First-principles data

Compound, System, Theory, Remark, "Summed IR stretch intensity (after the step, E ⊥ surface) [km/mol]"
hydroxylated monoclinic ZrO₂(001) slab carrying 7.5 bridging OH groups per square nanometer, "those unreacted O-H bonds that were held in place (4 per cell) around the step O-H* + SiMe3(NMe2) → O-SiMe3* + HNMe2, 1.1 nm² surface cell", finite-field PBEsol, not checked against measurements; the product may have lower forms; each bond is taken as a local mode, 19
"Si(100)-(2×1), with one H on each dimer atom", "those unreacted Si-H bonds that were held in place (7 per cell) around the step Si-H* + HfCl4 → Si-Cl* + HfHCl3, 1.2 nm² cell", finite-field PBEsol, not checked against measurements; the product may have lower forms; each bond is taken as a local mode, 73